{"formula": "tetragonal strontium molybdate", "xc": "rVV10+U", "hole effective mass mh* harmonically averaged over directions [mₑ]": 2.521}
{"formula": "tetragonal RuPt2", "sg": "#139", "case": "neutral H_i center, 27-atom cell", "xc": "r²SCAN+SOC", "density of states within about 0.4 eV of the Fermi energy [states/eV per atom]": 1.211}
{"formula": "monoclinic InAl4PAs4(010) surface", "sg": "#8", "case": "8.1 Å film", "xc": "DFT-r2SCAN", "EA [eV]": 4.05}
{"formula": "monoclinic HfTa3V4C8", "sg": "#6", "case": "Mo_V center (site 2 of 4), 1 in 8", "xc": "DFT-PBEsol", "substitution energy [eV]": 0.97}
{"formula": "orthorhombic Ta3MoAsP3", "sg": "#38", "case": "neutral As_i center, 24-atom cell", "xc": "MGGAC", "remark": "doubtful: the average over energy may be far from the value at the Fermi level itself, and can even change the other way", "density of states within about 0.4 eV of the Fermi energy [states/eV per atom]": 0.364}
{"formula": "orthorhombic HfIr2Ga", "sg": "#69", "xc": "DFT-r2SCAN", "average volume per atom [Å³/atom]": 15.6}
{"formula": "monoclinic Sr2Pt2In(100) surface", "sg": "#15", "case": "14.9 Å film", "xc": "DFT-r2SCAN", "WF [eV]": 2.81}
{"formula": "CaPb4S5", "sg": "I4/m", "case": "Al substituting for Pb, 1 in 12", "xc": "vdW-DF2", "substitution energy [eV]": 0.36}